Within LAK ΔSCF on r²SCAN geometries, an O atom (neighbours Ga at 1.79 Å (which has 4 O), Ga at 1.79 Å (4 O); 2.98 Å from the defect) at an O vacancy (charge +2; the missing O was bonded to 2 In and 2 Zn; nearest metals Zn at 2.3 Å, Zn at 3.1 Å, In at 3.1 Å and In at 3.2 Å) in low-density a-InGaZnO4 (ρ = 5.24 g/cm³) (remark: not checked against measurements; a learned potential made the glass; without the cell's charged background, about 0.2 eV higher per unit of positive charge) is found to have an O 1s core-level shift (CLS) from the mean O binding energy in the pristine film of -0.52 eV.